DFT results

[WC] Ca₂LaIn₉ (P4/mmm), substitutional magnesium impurity at the calcium site (Mg_Ca), 1 in 4 (remark: doubtful: it includes the strain energy of another functional's geometry): substitutional energy = 1.4 eV